crystal; symmetry; functional; volume per atom [Å³ per atom]
SrMnSeO6; No. 149; GGA-PBEsol; 12.5